Calculated properties

crystal	symmetry	case	theory	remark	result
Cd4HgS4Te	Cm	(001) plane strained biaxially by +1.6%	SevenNet-0+D3(BJ) (machine-learned potential)	-	strain energy 1.954 meV/atom; average of the two in-plane principal stresses (tension taken as positive) 0.719 GPa
RuPt8	I4/mmm	-	MACE-MPA-0 (machine-learned potential)	without LO-TO splitting	highest phonon wavenumber at q = 0 (without LO–TO splitting) 165 cm⁻¹
Al3B3N4As2	P3m1	-	LAK	doubtful: it includes the strain energy of another functional's geometry	ΔEf -0.5 eV/atom
Ba2IrRhBi2F2	P-4m2	-	r2SCAN	-	ρ_calc 9.046 g/cm3; mean NN distance 2.683 Å; cell parameter a 4.549 Å; lattice constant c 9.100 Å; average distance from the Bi site to its 4 nearest neighbors 2.691 Å